DFT results

We ran TASK on W substituting for In near the a-HfO2/a-In3GaZn2O8 interface (1.3 angstroms inside the In3GaZn2O8 (amorphous) from interface 1) (remark: one site in one model; a metastable level in HSE06; the glass itself may hold the carrier; includes a wider rearrangement of the stack; the same calculation in HSE06 missed its lab check) and found that its (+3/+2) charge transition level above the a-In3GaZn2O8 VBM is 1.67 eV and its (+2/+1) charge transition level above the a-In3GaZn2O8 VBM is 1.57 eV.